DFT results

[r2SCAN+rVV10] Fe5 Ga7 Zr1 (space group C2), point defect V_Ga⁰ (next to 6 Fe, 7 Ga and 1 Zr), 26-atom cell, from the pure elements (remark: doubtful: it includes the strain energy of another functional's geometry): defect formation enthalpy ΔHf = 2.1 eV
[optB86b-vdW] Hf2 S8 Sn1 Zr1 (space group C2/m), sheet, 3 layers: calculated band gap = 0.9 eV
[vdW-DF3-opt2] Ge2 Se1 Te1 Zn2 (space group Pm): DOS within ~0.4 eV of EF = 0.366 states/eV per atom, energy of mixing ΔE_mix (reference states: ZnGeTe and ZnGeSe, both in space group P3m1) = 7.026 meV/atom
[r2SCAN] NbPtCu4 (space group F-43m), neutral Cu vacancy, 24-atom cell (remark: doubtful: the average over energy may be far from the value at the Fermi level itself, and can even change the other way): DOS within ~0.4 eV of EF = 0.439 states/eV per atom
[HSE06] Au1 La1 O1(101) surface (space group P4/nmm), 7.0 Å film: electron affinity (EA) = 2.8 eV
[r2SCAN] Sn3GeSi10 (space group Cm): DOS within ~0.4 eV of EF = 0.077 states/eV per atom
[r2SCAN] Ir4Ni2Pd3 (space group Immm): ρ_calc = 16.28 g/cm³, mean NN distance = 2.616 Å, unit-cell edge length a = 3.764 Å, b = 8.002 Å, unit-cell edge length c = 8.166 Å, Ni–neighbour distance averaged over the 12 closest atoms = 2.682 Å
[r2SCAN+D3(BJ)+SOC] RhAuCuZn (space group F-43m), (110) surface, 8.5 Å film: DOS within ~0.2 eV of EF = 0.349 states/eV per atom
[Stillinger-Weber (force field)] Cd3Zn3S2Te3Se (space group Pm): K0 = 62 GPa
[r2SCAN] Al6SO2Se6 (space group Imm2): me* = 0.30 mₑ
[r2SCAN] Au1 S2 Ta14 (space group R-3), point defect Cl_S, 1 in 4: ΔE_sub = 2.6 eV
[HSE06] Ag2 Cd4 Ga1 In1 Se8 (space group Amm2): ρ_calc = 5.524 g/cm³, mean NN distance = 2.565 Å, unit-cell edge length a = 8.667 Å, b = 8.662 Å, unit-cell edge length c = 11.87 Å, Ga–neighbour distance averaged over the 4 closest atoms = 2.437 Å
[HSE06] Cu1 La1 Rh1 Zn1 (space group R3m), point defect V_Cu⁰, 32-atom cell: DOS within ~0.4 eV of EF = 0.403 states/eV per atom
[HISS+SOC] K1 Te2 Zr1(11-20) surface (space group R3m), 8.1 Å film (remark: doubtful): calculated Eg^dir = 0.477 eV
[HSE06] YScN2 (space group I41/amd), (001) surface, 9.3 Å film: surface energy γ = 1.1 J/m2
[r2SCAN+D4] Ca2AgIn8 (space group P4/mmm), neutral In interstitial, 44-atom cell: DOS within ~0.4 eV of EF = 0.380 states/eV per atom